{"formula": "AuInSe2", "sg": "P-421m, tetragonal", "xc": "r²SCAN+rVV10", "energy separation between the two highest valence bands [eV]": 0.00}
{"formula": "Cs2KTbF6", "sg": "I4/m", "xc": "DFT (r2SCAN)", "energy separation between the two highest valence bands [eV]": 0.00}
{"formula": "LaTaN3", "sg": "C2/m, monoclinic", "xc": "DFT (r2SCAN)", "energy separation between the two highest valence bands [eV]": 0.34}
{"formula": "CsCoC4O4", "sg": "I-4, tetragonal", "xc": "DFT (r2SCAN)", "energy separation between the two highest valence bands [eV]": 0.02}
{"formula": "C11H17Br2N3Zn", "sg": "P-1, triclinic", "xc": "r²SCAN+rVV10", "energy separation between the two highest valence bands [eV]": 0.03}
{"formula": "Ra2MgP2", "sg": "Cmc21, orthorhombic", "xc": "r²SCAN+rVV10", "energy separation between the two highest valence bands [eV]": 0.15}
{"formula": "CsCoMo2O8", "sg": "C2/m, monoclinic", "xc": "r²SCAN+U", "energy separation between the two highest valence bands [eV]": 0.09}
{"formula": "C13H13BrN2O4", "sg": "P-1, triclinic", "xc": "r²SCAN+rVV10", "energy separation between the two highest valence bands [eV]": 0.00}
{"formula": "Sr3Ga2Sb4", "sg": "C2/c, monoclinic", "xc": "r²SCAN+rVV10", "energy separation between the two highest valence bands [eV]": 0.52}
{"formula": "AcInO3", "sg": "Pnma, orthorhombic", "xc": "DFT (r2SCAN)", "energy separation between the two highest valence bands [eV]": 0.00}
{"formula": "ZnThN2", "sg": "R-3m, rhombohedral", "xc": "DFT (r2SCAN)", "energy separation between the two highest valence bands [eV]": 0.06}
{"formula": "Zn2AsPO7", "sg": "Cm, monoclinic", "xc": "DFT (r2SCAN)", "energy separation between the two highest valence bands [eV]": 0.45}
{"formula": "C10H9Cl2N3Zn", "sg": "P-1, triclinic", "xc": "r²SCAN+rVV10", "energy separation between the two highest valence bands [eV]": 0.03}
{"formula": "Ag3SbSe4", "sg": "Pmn21, orthorhombic", "xc": "r²SCAN+rVV10", "energy separation between the two highest valence bands [eV]": 0.00}
{"formula": "RbNdS2", "sg": "R-3m, rhombohedral", "xc": "r²SCAN+rVV10", "energy separation between the two highest valence bands [eV]": 0.00}
{"formula": "Cs5NpS6", "sg": "C2/m, monoclinic", "xc": "r²SCAN+rVV10", "energy separation between the two highest valence bands [eV]": 0.00}
{"formula": "Ag4TiS5", "sg": "I4, tetragonal", "xc": "DFT (r2SCAN)", "energy separation between the two highest valence bands [eV]": 0.22}
{"formula": "TbBi2O4Cl", "sg": "P4/mmm, tetragonal", "xc": "DFT (r2SCAN)", "energy separation between the two highest valence bands [eV]": 0.57}
{"formula": "vacancy-ordered double perovskite Rb2TeBr6", "xc": "r²SCAN+rVV10", "energy separation between the two highest valence bands [eV]": 0.47}
{"formula": "Rb3KZn2Pb2", "sg": "Pm", "xc": "DFT (r2SCAN)", "energy separation between the two highest valence bands [eV]": 0.45}
{"formula": "CaBi2O4", "sg": "C2/c, monoclinic", "xc": "DFT (r2SCAN)", "energy separation between the two highest valence bands [eV]": 0.00}
{"formula": "C10H24Ga2I6P2", "sg": "P-1, triclinic", "xc": "r²SCAN+rVV10", "energy separation between the two highest valence bands [eV]": 0.03}
{"formula": "Tl3PrS3", "sg": "P21/m", "xc": "r²SCAN+rVV10", "energy separation between the two highest valence bands [eV]": 0.08}
{"formula": "Na2MgHfS4", "sg": "P2/m, monoclinic", "xc": "DFT (r2SCAN)", "energy separation between the two highest valence bands [eV]": 0.01}
{"formula": "Cs3AcU2S9", "sg": "P-3m1, trigonal", "xc": "r²SCAN+rVV10", "energy separation between the two highest valence bands [eV]": 0.00}
{"formula": "LiLuPdSi", "sg": "F-43m, cubic", "xc": "DFT (r2SCAN)", "energy separation between the two highest valence bands [eV]": 0.55}
{"formula": "Rb2SnBr5Cl", "sg": "I4mm", "xc": "r²SCAN+rVV10", "energy separation between the two highest valence bands [eV]": 0.02}
{"formula": "C12H13N3O", "sg": "P-1", "xc": "r²SCAN+rVV10", "energy separation between the two highest valence bands [eV]": 0.05}
{"formula": "Na2BiInCl6", "sg": "R3, rhombohedral", "xc": "r²SCAN+rVV10", "energy separation between the two highest valence bands [eV]": 1.08}
{"formula": "calcioaravaipaite (Ca2PbAlF9)", "xc": "r²SCAN+rVV10", "energy separation between the two highest valence bands [eV]": 0.03}
{"formula": "Ba2CdTe2F2", "sg": "P-4m2, tetragonal", "xc": "r²SCAN+rVV10", "energy separation between the two highest valence bands [eV]": 0.00}
{"formula": "C9H10N4O3", "sg": "P-1, triclinic", "xc": "r²SCAN+rVV10", "energy separation between the two highest valence bands [eV]": 0.01}